Simulation summary

1. (11-20) intermetallic Ni2AgAl3 surface [P3m1], 6.9 Å film: GAM (remark: doubtful) density of states within about 0.2 eV of the Fermi energy 0.519 states/eV per atom
2. intermetallic Ni5In2Sn [Cmmm]: HSE03 theoretical electronic band gap 0.0 eV
3. (10-10) intermetallic Ca4Mg3 surface [R-3], 8.6 Å film: LDA density of states within about 0.2 eV of the Fermi energy 0.942 states/eV per atom
4. Zr3Ta4C7 [P-1]: r²SCAN+SOC density of states within about 0.4 eV of the Fermi energy 0.255 states/eV per atom